Within r2SCAN+rVV10, Ge-doped tetragonal ZrO2 (P42/nmc) with 6.25% of the cation sites substituted (in-plane lattice fixed to the polar phase's (111) plane at +3% biaxial strain, most stable orientation of this phase, one Zr30Ge2O64 special quasirandom structure) (remark: the tetragonal cell is distorted, and is tetragonal only on average) is found to have an effective coordination number of Ge of 4.0, a d_mean(Ge), bond length of 1.798 Å, an effective coordination number of Zr of 6.3, a d_mean(Zr), bond length of 2.141 Å, an effective coordination number of O of 3.0 and a d_mean(O), bond length of 2.103 Å. Within r2SCAN+rVV10, the reaction Ge2H6(g) + H* → GeH3* + GeH4(g) (exchange with a surface group; the two bonds swap partners) at a surface Si atom on H-covered Si(001)-2×1, strained by −3.0% in its plane (2.22 nm² cell) (remark: not checked against measurements; a lower path may exist) is found to have an activation energy from the adsorbed state of 2.78 eV, an energy of the transition state above the separated reactants of 2.49 eV, an activation energy of the reverse reaction starting from the adsorbed products of 2.80 eV and a ΔE‡_overall, largest rise from any state to a subsequent one, desorption step included of 2.78 eV. Within r2SCAN+rVV10//rev-vdW-DF2, the reaction CH3C(O)NCH* → CH3C(O)NC* + H* on Ru(10-15) (remark: not checked against measurements) is found to have a surface reaction energy ΔE, each adsorbate in its own cell of -0.60 eV. Within PBEsol + a Boltzmann size-effect model, Pd5ZnP (space group P4/mmm) (monocrystalline, zero surface specularity, mean over crystallographic orientations) (remark: not checked against measurements; its bulk resistivity comes from a calculation that missed its lab check) is found to have a resistivity at 295 K for a film thickness of 5 nm of 28.7 μΩ·cm, a resistivity at 295 K for a film thickness of 10 nm of 21.4 μΩ·cm, a resistivity at 295 K for a film thickness of 20 nm of 17.5 μΩ·cm and a resistivity at 295 K for a film thickness of 50 nm of 15.1 μΩ·cm. Within scalar-relativistic r2SCAN, a free pair of neutral aluminum and cesium atoms (best candidate found for the electronic ground state) is found to have a highest occupied molecular orbital energy at a separation of 2 Å of -3.20 eV, a highest occupied molecular orbital energy at a separation of 2.2 Å of -3.04 eV, a highest occupied molecular orbital energy at a separation of 2.4 Å of -2.88 eV, a highest occupied molecular orbital energy at a separation of 2.6 Å of -2.73 eV and a highest occupied molecular orbital energy at a separation of 2.8 Å of -2.60 eV. Within r2SCAN ΔSCF, an O atom (neighbours Ga at 1.81 Å (which has 4 O), Zn at 1.94 Å (5 O), Zn at 1.99 Å (3 O); 2.85 Å from the defect) at an O vacancy (charge 0; the missing O was bonded to 1 In, 1 Ga and 1 Zn; nearest metals In at 1.7 Å, Zn at 2.0 Å, Ga at 2.1 Å, Zn at 2.8 Å and Ga at 3.1 Å) in amorphous InGaZnO4 quenched at 3 K/ps (remark: not checked against measurements; a learned potential made the glass; it may ionize in a larger cell) is found to have an oxygen 1s core-level binding energy minus its mean value in the film without defects of -0.54 eV. The reaction BuSH → SBu* + H* (by S-H scission; BuSH = butanethiol) on Ge(100)-(2×1), with one H on each dimer atom (1.28 nm² cell) was studied in ωB97M-V//r2SCAN+rVV10 (remark: r2SCAN+rVV10 missed its lab check on barriers), where its activation barrier from the adsorbed state equals 1.59 eV and its saddle-point energy relative to the isolated reactants equals 1.10 eV. A C atom (bonded to 2 H, C and Al; one of 3 alike) of intact adsorbed AlEt3 on amorphous SiO2 surface at a coverage of 4.1 Si-CH3 groups per nm² (coverage 0.69 × 10¹⁴ cm⁻²) was studied in r2SCAN ΔSCF on r2SCAN+rVV10 geometries (remark: not checked against measurements; one small patch, and a learned potential made the glass; at best metastable, as a reacted form is lower), where its C 1s binding energy shift relative to C bonded to 2 H, C and Al in gas-phase triethylaluminum equals -1.73 eV, its initial-state part of the C 1s shift (relative to C bonded to 2 H, C and Al in gaseous AlEt3) equals -1.00 eV and its final-state (screening) part of the C 1s shift (relative to C bonded to 2 H, C and Al in gaseous AlEt3) equals -0.73 eV. Within rev-vdW-DF2, a 3-atom Ti cluster on hydroxylated α-Al2O3(0001), with 15.3 bridging OH per nm² (most stable isomer identified, with any surface reaction) (remark: the same calculation in r2SCAN+rVV10 missed its lab check; it reacts with the surface, and a lower structure may well be missing) is found to have a per-atom dissociation energy of the supported cluster into isolated adatoms of 3.77 eV, an energy per atom above the bulk-metal reference of 0.15 eV and a binding energy per atom relative to free atoms (positive = bound) of 5.23 eV. the fcc Cu(001) / Ru-terminated CsCl-type RuAl(001) junction (listed from the bottom up, matched at 13:10 surface cells, strained by up to 1.7%, each crystal's close-packed rows turned from the last one's by 15°) was studied in RPBE (remark: the same calculation in r2SCAN missed its lab check; an idealized interface; a layer is distorted or partly rebuilt; a lower structure may exist), where its work of adhesion between lower copper and upper RuAl equals 2.57 J m⁻². A C atom (bonded to 3 H and N; one of 6 alike) of intact adsorbed ZrCp(NMe2)3 on adsorbate-free Mo (110) facet (coverage 0.89 × 10¹⁴ cm⁻²) was studied in r2SCAN+rVV10, where its shortest C–H bond length equals 1.09 Å, its maximum bond distance r_max(C–H) equals 1.12 Å, its bond distance R(C–N) equals 1.46 Å and its height above the topmost non-hydrogen atom of the adsorbate-free surface equals 2.8 Å. the surface reaction CH3CCHC(CH2)O(ads) → CH3CCHCCH2(ads) + O(ads) on ScSi(010) with mixed Sc/Si termination (c < a < b) was studied in rev-vdW-DF2 (remark: this method missed its lab check), where its E_TS − E_IS, with the adsorbed reactant as initial state equals 0.89 eV. Within r2SCAN with HSE06 band edges, an As-for-In substitution in c-In2O3 (Wyckoff 8a site, 6-fold coordinated by O, mean neighbour distance 2.18 Å) (remark: a lower state may be missing; a further charge may be stable) is found to have a highest stable charge q of 2 e and a lowest thermodynamically stable charge state of 1 e. The reaction O-H* + Hf(NMe2)4 → O-Hf(NMe2)3* + HNMe2 (Hf(NMe2)4 = tetrakis(dimethylamido)hafnium) at a full inhibitor layer of butanal (bound by butanal + H* → C4H9O*; 3.0 per nm²) on hydroxylated m-ZrO2(-111) with 4.5 bridging OH/nm² (cell footprint 1.33 nm²) was studied in HSE06-D3(BJ)//r2SCAN+rVV10 (remark: not checked against measurements), where its final-state energy with products adsorbed, relative to reactants at infinite separation equals -1.04 eV. Within r2SCAN + Boltzmann transport with electron-phonon scattering, Pt2CdZn (space group P4/mmm) (remark: this method missed its lab check on Hall coefficients for a constant mean free path) is found to have an ordinary Hall coefficient for B ∥ a and ω_cτ ≪ 1 at 295 K (R_H < 0 for electrons) of 0.074 ×10⁻¹⁰ m³/C, a normal Hall coefficient at 295 K in a weak magnetic field parallel to c (negative for n-type conduction) of 1.54 ×10⁻¹⁰ m³/C, an ordinary R_H at 295 K (low-field limit, directional average, negative if electron-like) of 0.563 ×10⁻¹⁰ m³/C and a phonon-limited Hall mobility at 295 K from direction-averaged transport coefficients of 17 cm²/Vs. Within LAK on r2SCAN geometries, an O atom (bonded to 1 Ga and 2 Zn; to 1 Ga and 3 Zn without the defect; 1.57 Å from the defect) at interstitial H (charge +1; as a hydroxyl; nearest metals Zn at 2.3 Å, Zn at 2.4 Å, Zn at 2.4 Å, In at 2.5 Å and Zn at 2.6 Å) in amorphous InGaZnO_x (In/Ga/Zn molar ratio 1/1/4) (remark: such values missed their lab check; a learned potential made the glass; includes a lasting rearrangement of the glass) is found to have a ¹⁷O quadrupolar coupling constant C_Q of 3.26 MHz. Zr5CuSb3 (space group P63/mcm) (r2SCAN-relaxed structure) was studied in PBEsol + Boltzmann transport with a constant mean free path (remark: the same calculation in r2SCAN missed its lab check; so anisotropic that a polycrystal's value can lie far from the mean), where its ordinary Hall coefficient for B ∥ a and ω_cτ ≪ 1 at 295 K (R_H < 0 for electrons) equals 4.18 ×10⁻¹⁰ m³/C, its normal Hall coefficient at 295 K in a weak magnetic field parallel to c (negative for n-type conduction) equals -22.4 ×10⁻¹⁰ m³/C and its ordinary R_H at 295 K (low-field limit, directional average, negative if electron-like) equals -4.67 ×10⁻¹⁰ m³/C. Within transition-state theory on rev-vdW-DF2//r2SCAN+rVV10, the reaction O-H* + MoO2Cl2 → O-MoOCl2(OH)* on amorphous MoO3 with an OH density of 4.1 nm⁻², as a model of native Mo oxide (cell footprint 1.46 nm², gas pressure set to 10 Pa) (remark: this method missed its lab check on sticking probabilities; an approximate top, which may be no true saddle; one patch of a glass that a learned potential made; with estimated vibrations) is found to have a log10(k/s⁻¹) from the adsorbed state at 250 °C of 8.4. gaseous WF5⁻ (triplet, anion of: tungsten pentafluoride) was studied in B2GP-PLYP-D3(BJ)//ωB97X-D3(BJ) (remark: the singlet is spin-contaminated, so the true gap is probably about twice this), where its triplet-to-singlet electronic energy change equals 0.28 eV. one S atom filling a monovacancy 3.7 Å beneath the Rh(100) surface was studied in BEEF-vdW on rescaled rev-vdW-DF2 geometries (remark: the same calculation in rev-vdW-DF2 missed its lab check on pure metals), where its substitution energy of S for Rh (S referenced to gas-phase H2S minus H2, Rh to solid Rh) equals 1.23 eV. β-Ga2O3 (C2/m) with Sn on 4.17% of the Ga sites (1.6×10²¹ cm⁻³) (periodic array of neutral dopants, site beside 6 O, at the undoped r2SCAN lattice, site symmetry m, no spin-orbit coupling) was studied in r²SCAN (remark: the same calculation in HSE06 missed its lab check; the Fermi level is uncertain), where its E_F − E_V equals 4.223 eV and its shift of the absorption edge to higher energy equals 1.272 eV. Within r2SCAN+rVV10 with HSE06 band edges, an Au interstitial defect in 2H-WS2 (remark: a lower state may be missing; a charge may not be stable) is found to have a ZPL energy for hole capture by the 0 charge state of 1.23 eV, a structural relaxation energy after a defect of charge 0 captures a hole of 0.27 eV and an emission linewidth at 300 K for hole capture by the 0 charge state of 0.28 eV. the tetragonal P42/nmc phase of Hf0.5Zr0.5O2 with Y on 6.25% of the cation sublattice, 1.56% of O sites vacant for charge compensation and a further 1.56% vacant without compensation (fully relaxed Hf15Zr15Y2O62 supercell, one special quasi-random structure) was studied in r²SCAN (remark: not checked against measurements; the tetragonal cell has distorted in this method), where its min(a_pc, b_pc, c_pc) equals 5.111 Å, its median of the three pseudocubic lattice parameters equals 5.112 Å and its longest pseudocubic axis equals 5.181 Å. Within r2SCAN on HSE06 geometries, a Cl-for-N substitution in AlN (charge +1, spin 1/2, about Cs symmetry, nucleus: Cl with 4 Al at 2.28 to 2.46 Å, part of the defect, 2.46 Å from the atom with the most spin) (remark: the isotropic part lacks core polarization; in a test radical the isotropic part was over 25% off the all-electron value) is found to have a ³⁵Cl isotropic hyperfine coupling constant of -0.72 MHz and an axial part b of the chlorine-35 hyperfine interaction (where A∥ = a + 2b) of 0.14 MHz. the gas-phase abstraction MoH2Cp2 + NH2 → MoHCp2 + NH3 was studied in transition-state theory with Eckart tunneling on r2SCAN-D4//ωB97X-D3(BJ) (remark: not checked against measurements; overstated, as the saddle lies below the reactants), where its base-10 logarithm of the limiting high-pressure rate constant k_∞ in cm³ molecule⁻¹ s⁻¹ at 100 °C equals -10.8, its base-10 logarithm of the limiting high-pressure rate constant k_∞ in cm³ molecule⁻¹ s⁻¹ at 200 °C equals -11.1, its base-10 logarithm of the limiting high-pressure rate constant k_∞ in cm³ molecule⁻¹ s⁻¹ at 300 °C equals -11.3 and its base-10 logarithm of the limiting high-pressure rate constant k_∞ in cm³ molecule⁻¹ s⁻¹ at 400 °C equals -11.4. a free pair of neutral beryllium and cesium atoms (lowest-energy state found, zero impact parameter, as a function of c.m. collision energy) was studied in scalar-relativistic ωB97M-V (remark: not checked against measurements), where its closest-approach distance at 1 eV equals 2.494 Å, its closest-approach distance at 3 eV equals 2.048 Å, its closest-approach distance at 10 eV equals 1.539 Å, its closest-approach distance at 30 eV equals 1.208 Å, its closest-approach distance at 100 eV equals 0.864 Å and its closest-approach distance at 300 eV equals 0.607 Å. Within transition-state theory on r2SCAN+rVV10, the reaction HfCl4 → HfCl3* + Cl* at a full inhibitor layer of benzenethiol (bound by PhSH → C6H5* + S* + ½ H2; 2.0 per nm²), less one molecule per cell, on bare W(110) (1.48 nm² cell, gas at 10 Pa) (remark: not checked against measurements; the product can fall back, so it assumes a further step that takes 1 s; with estimated vibrations) is found to have a log10 of net reaction events per site per second at 150 °C, disregarding competing reactions of 4.0, a log10 of net reaction events per site per second at 250 °C, disregarding competing reactions of 3.7 and a log10 of net reaction events per site per second at 350 °C, disregarding competing reactions of 3.2. Within ωB97M-V/SMD//B3LYP-D4, the Si–N bond-breaking reaction of Si(NH2)3-N(SiH3)2 (a cluster representing silicon nitride) with HF and HCl in water (microsolvated by 3 additional H2O, c(preassociated etchant) = 1 mol/L, associative path) (remark: this method missed its lab check) is found to have a free energy of the pre-reaction complex with respect to the isolated reactants at 25 °C of -32.4 kJ mol⁻¹, a ΔG_TS1 relative to the sum of the isolated reactants (Si–O bond making, T = 25 °C) of -17.2 kJ mol⁻¹, a Gibbs free energy at 25 °C of adduct intermediate Int1 referenced to the infinitely separated reactants of -33.4 kJ mol⁻¹, a ΔG(separated reactants → TS2) at 25 °C with 2 H transfers in TS2 of -32.6 kJ mol⁻¹, a relative free energy at 25 °C of the adduct formed as the second intermediate, with the sum of the isolated reactants set to zero of -89.8 kJ mol⁻¹ and a Gibbs energy ΔG at 25 °C of the third intermediate (an adduct) referenced to infinitely separated reactants of -72.7 kJ mol⁻¹. polar orthorhombic Hf0.5Zr0.5O2 (space group 29) with a cation-site Ce fraction of 6.25% (in-plane lattice fixed to the polar phase's (111) plane at 0% biaxial strain, most stable orientation of this phase, one Hf15Zr15Ce2O64 special quasirandom structure) was studied in GGA-PBEsol (remark: not checked against measurements), where its energy referenced to the polar Pca21 film equals 0.0 meV per formula unit. a wurtzite-phase Al0.67Sc0.33N (0001) layer between two grounded Si-terminated NiSi2 (111) contacts (8 cation planes thick, ordered alloy with zigzag chains of the rarer cation, fluorite-type NiSi2 strained to fit the film, abrupt single-domain model, at the interface that the polarization points away from) was studied in r2SCAN+rVV10 (remark: not checked against measurements), where its distance between the film's outermost cation plane and the first electrode plane equals 2.37 Å, its vertical buckling in the electrode's terminating layer at the interface equals 0.12 Å, its net Bader charge on the half of the electrode adjacent to the interface equals 4.70 e/nm², its average net charge on the film's outermost nitrogen atoms from Bader analysis equals -2.21 e and its furthest extent of the film's nitrogen beyond its last cation layer towards the electrode equals 0.72 Å. Within RPBE//rev-vdW-DF2, the reaction Ti(N(CH3)2)3(Cp)* → Ti(CH3NCH2)(N(CH3)2)2(Cp)* + H* on Al-terminated γ-TiAl(110) is found to have a transition-state energy referenced to the vapor-phase reactant of 2.01 eV. Within optB88-vdW//PBE0-D3(BJ), the gas-phase reaction SiI2 → SiI + I is found to have a ΔH_298K of reaction of 271.7 kJ mol⁻¹.